DD-r2SCANH with spin-orbit coupling predicts that orthorhombic scandium(III) selenide (Sc2Se3) (space group Pnma, No. 62) has a bandgap difference (lowest direct − fundamental, DD-r2SCANH) of 0.24 eV.

HSE06 predicts that ilmenite-type zinc metagermanate has a phonon thermal conductivity in the direction of highest conductivity at 300 K from HSE06 Boltzmann transport calculations of 10.17 W m-1 K-1.